DFT results

When a La₁₂YSn₃(100) slab in No. 123 (La₄YSn₃ termination above 8 La) is calculated with DFT-r2SCAN, the E_vac − EF is 2.72 eV.
We ran DFT-r2SCAN on the (110) surface of Zr2Co6B in Fm-3m (ending in 2 Co over Zr2Co2B) and found that its E_vac − EF is 4.42 eV.
We ran DFT-r2SCAN on an Y₁₁In₆Ge₄(101) slab in No. 139 (YGe termination above 2 Y) and found that its E_vac − EF is 3.32 eV.
We ran DFT-r2SCAN on a Sc₂AuZn(001) slab in No. 123 (2 Sc termination above AuZn) and found that its E_vac − EF is 3.49 eV.
We ran DFT-r2SCAN on a W₃CoB₃(001) slab in No. 63 (Co termination above WB) and found that its E_vac − EF is 4.58 eV.
When a CrRu₆Al₅(010) slab in No. 65 (Ru₂Al₂ termination above CrRu₂Al) is calculated with DFT-r2SCAN, the E_vac − EF is 4.68 eV.
When a HfTiN(110) slab in No. 65 (a half-occupied layer of Ti termination above Hf) is calculated with DFT-r2SCAN, the E_vac − EF is 4.00 eV.
We ran r²SCAN+rVV10 on a TaTe₅(010) slab in No. 63 (2 Te termination above Te) and found that its E_vac − EF is 4.19 eV.
We ran DFT-r2SCAN on a Rh₃PtGe₄(101̄) slab in No. 6 (Ge termination above Ge and RhPt) and found that its E_vac − EF is 5.01 eV.
We ran DFT-r2SCAN on a FeCoSn₄(100) slab in No. 97 (2 Sn termination above FeCo) and found that its E_vac − EF is 4.36 eV.
We ran DFT-r2SCAN on a CeRu₂Si₂(001) slab in No. 139 (Ce termination above Si) and found that its E_vac − EF is 2.17 eV.
We ran DFT-r2SCAN on the (111) surface of HfMo2 in Fd-3m (ending in Hf over Mo) and found that its E_vac − EF is 3.62 eV.
When a 4H-BaRhO₃(101̄1) slab in No. 194 (BaO₂ (out of BaO₃) termination above Ba) is calculated with DFT-r2SCAN, the E_vac − EF is 3.48 eV.
When a Sc₃ZrSb₄(010) slab in No. 65 (Sc₂Sb₂ termination above ScZrSb₂) is calculated with r²SCAN+rVV10, the E_vac − EF is 4.01 eV.
When the (001) surface of Ba2IrPtIn4 in Amm2 (ending in Ba over 2 In and Ir) is calculated with DFT-r2SCAN, the E_vac − EF is 2.16 eV.
We ran DFT-r2SCAN on the (111) surface of HfB12 in Fm-3m (ending in 6 B over 3 B) and found that its E_vac − EF is 6.19 eV.
We ran DFT-r2SCAN on the (01-12) surface of KCu4As2 in R-3m (ending in K over Cu) and found that its E_vac − EF is 2.19 eV.
We ran r²SCAN+rVV10 on a MnCr₂Se₆(401̄) slab in No. 12 (Se termination above Se, Cr, Se and Cr) and found that its E_vac − EF is 5.80 eV.
We ran DFT-r2SCAN on an YbAu₄(121) slab in No. 87 (YbAu₄ termination above YbAu₄) and found that its E_vac − EF is 4.14 eV.
When the (0001) surface of CaGa2 in P63/mmc (ending in Ca over Ga) is calculated with DFT-r2SCAN, the E_vac − EF is 2.46 eV.
We ran DFT-r2SCAN on a Sc₃IrGa₃Si₂(101̄1) slab in No. 189 (a half-occupied layer of Ga termination above Sc) and found that its E_vac − EF is 3.50 eV.
We ran DFT-r2SCAN on a Ca₃Ga₄Ge₂(100) slab in No. 12 (a half-occupied layer of Ca termination above Ga) and found that its E_vac − EF is 3.51 eV.
We ran DFT-r2SCAN on a kesterite Cu₂ZnSnSe₄(001) slab (CuSn termination above 2 Se) and found that its E_vac − EF is 3.77 eV.
When a La₂Rh₂Ga(010) slab in No. 64 (La termination above Rh) is calculated with DFT-r2SCAN, the E_vac − EF is 2.25 eV.
When a HfTe₃(100) slab in No. 11 (Te termination above Hf) is calculated with r²SCAN+rVV10, the E_vac − EF is 4.59 eV.
When a V₅SiB₂(001) slab in No. 140 (a half-occupied layer of Si termination above 2 V) is calculated with DFT-r2SCAN, the E_vac − EF is 4.69 eV.
We ran DFT-r2SCAN on the (101) surface of MgPd4Cu3 in P4/mmm (ending in half a plane of Pd over 2 Cu, 2 Pd and MgCu) and found that its E_vac − EF is 4.67 eV.
We ran DFT-r2SCAN on a C15 YFe₂(100) slab (Y termination above 2 Fe) and found that its E_vac − EF is 2.78 eV.
When the (102) surface of Ni3Cu in P4/mmm (ending in Ni3Cu over Ni3Cu) is calculated with DFT-r2SCAN, the E_vac − EF is 4.88 eV.
When a SrCu₄SbP₂(100) slab in No. 123 (SrCu₂Sb termination above Cu₂P₂) is calculated with DFT-r2SCAN, the E_vac − EF is 3.07 eV.
We ran DFT-r2SCAN on an ordered Ge₀.₂₅Si₀.₇₅(100) slab in No. 115 (GeSi termination above 2 Si) and found that its E_vac − EF is 5.09 eV.
When a Sr₂Bi(101) slab in No. 139 (Sr termination above Bi) is calculated with r²SCAN+rVV10, the E_vac − EF is 2.28 eV.